First-principles data

Compound & Case & Theory & Remark & Result \\
\hline
surface reaction Ru(acac)3(ads) → Ru(acac)2(ads) + acac(ads) on Ru(0001) at an initial H coverage of 5.0 nm⁻² & 1.59 nm² cell, acac: acetylacetonate & harmonic transition-state theory on RPBE//rev-vdW-DF2 & the search may have missed a lower arrangement of the layer; DFT didn't follow the whole path; may be too fast, as any rise to the separated fragments isn't counted; the reactant is unbound in this method, so this means little & 200 °C forward rate constant, log10(k/s⁻¹) 9.7; 300 °C forward rate constant, log10(k/s⁻¹) 10.1; 400 °C forward rate constant, log10(k/s⁻¹) 10.5 \\
the reaction Mo((CH3)3CN)2(N(CH3)2)2* → Mo((CH3)3CN)2(CH3NCH2)(N(CH3)2)* + H* on Mo(110) precovered with 4.6 H per nm² & 1.75 nm² cell & harmonic transition-state theory on optB88-vdW//rev-vdW-DF2 & the same calculation in rev-vdW-DF2 missed its lab check on clean surfaces' barriers; may be too fast, as any rise to the separated fragments isn't counted & 200 °C forward rate constant, log10(k/s⁻¹) 9.6; 300 °C forward rate constant, log10(k/s⁻¹) 10.2; 400 °C forward rate constant, log10(k/s⁻¹) 10.7; log10 of the reactive sticking probability at 300 °C, assuming no blocking by the layer 0.0 \\
CH3CNCH + O → CH2CNCH + OH reaction with all species adsorbed on Ir(111) & - & harmonic transition-state theory on RPBE//rev-vdW-DF2 & - & log10 of the forward rate constant in s⁻¹ at 200 °C, per site at unit coverages 1.3; log10 of the forward rate constant in s⁻¹ at 300 °C, per site at unit coverages 3.3; log10 of the forward rate constant in s⁻¹ at 400 °C, per site at unit coverages 4.7; log10 of the backward rate constant in site⁻¹ s⁻¹ at 300 °C and unit coverages 6.2 \\
dissociation of adsorbed CH3C(O)CHCHCHC into adsorbed CH2C(O)CHCHCHC and H on Rh(211) & - & harmonic transition-state theory on rev-vdW-DF2 & this method missed its lab check on barriers & 200 °C forward rate constant, log10(k/s⁻¹) 7.0; 300 °C forward rate constant, log10(k/s⁻¹) 8.0; 400 °C forward rate constant, log10(k/s⁻¹) 8.7; log10 of the backward rate constant in site⁻¹ s⁻¹ at 300 °C and unit coverages 7.5 \\